First-principles data

1. tetragonal Sc2Zr2Ag [I4/mmm]: DFT (r2SCAN) unit-cell parameter a 3.216 Å, c-axis lattice parameter 21.37 Å
2. rhombohedral ordered AlP0.5Sb0.5 [R3m], neutral Al on the Sb site (site 1 of 2), vs. pure elements, 72 atoms/cell: DFT (r2SCAN) (remark: doubtful) defect formation enthalpy ΔHf 2.19 eV
3. orthorhombic Ti2WMoTe8 [Pmm2], Ta-on-Mo substitution, substituted fraction x = 1/4: hybrid DFT (HSE06) (remark: doubtful: it includes the strain energy of another functional's geometry) energy of substitution -0.75 eV
4. tetragonal MgCd2HgTe4 [I-42m], neutral Hg on the Mg site, vs. pure elements, 40 atoms/cell: r2SCAN+D3(BJ) defect formation enthalpy ΔHf 1.72 eV
5. trigonal Sr3VSi2O8 [P-3m1], neutral Sr vacancy (23-fold site), vs. pure elements, 42 atoms/cell: r2SCAN+D3(BJ) (remark: doubtful: it includes the strain energy of another functional's geometry) defect formation enthalpy ΔHf 3.78 eV
6. rhombohedral RbCrSe2(11-20) surface [R3m], thickness t = 7.6 Å: DFT (r2SCAN) mean nearest-neighbour (NN) spacing 2.670 Å, separation of the film's two opposite outermost atomic planes 7.084 Å, minimum distance between any two atoms 2.401 Å
7. CsSnFBr2 [P21/m], (010) surface, 13.1 Å film: optB88-vdW (remark: doubtful: the cells may differ in a second way, such as a distortion that only some of them made, so their differences needn't come from the stated change) IP 5.34 eV
8. hexagonal BaMgAu [P-62m]: DFT (PBEsol) average volume per atom 28.3 Å^3/atom
9. monoclinic BaVAs2O8(100) surface [C2/m], thickness t = 4.1 Å: DFT (r2SCAN) (remark: doubtful: the gap is so narrow that the bands may be crossed or inverted) calculated bandgap 0.08 eV
10. monoclinic Ni3Al2ZnGa [C2/m]: MACE-MPA-0 (machine-learned potential) polycrystalline transverse sound velocity 2.904 km/s, elastic-constant Debye temperature TD 406.6 K
11. Mg2Eu [P63/mmc], (10-10) surface, 10.8 Å film: hybrid DFT (HSE06) net magnetic moment μ 2.52 μB per atom
12. B19 MoPt(110) surface, thickness t = 5.8 Å: DFT (LDA) (remark: doubtful: it includes the strain energy of another functional's geometry) specific surface energy 3.25 J/m^2